According to HSE06, GdSb₃O₉ (P2₁/m) has a theoretical Eg^dir of 3.35 eV and a theoretical E_gap with SO coupling of 3.35 eV.

At the r2SCAN level, Ga₄Nb₂Ti (I4/mmm) shows a nearest-neighbour Ga–Ga distance of 2.61 Å, a minimum niobium–gallium bond distance d_min of 2.72 Å and a minimum titanium–gallium bond distance d_min of 2.74 Å.

According to r2SCAN, InMg₄Ba₂Ge₃ (P4̄m2) has a ρλ product along the least favorable axis of 195 ×10⁻¹⁶ Ω m².

According to r2SCAN, ZnPd₄Mg₃ (I4/mmm) has a lightness in the CIE L*a*b* color space of 82, a CIELAB a* of 2, a color parameter b* of 9 and a CIELAB chroma C* of 10.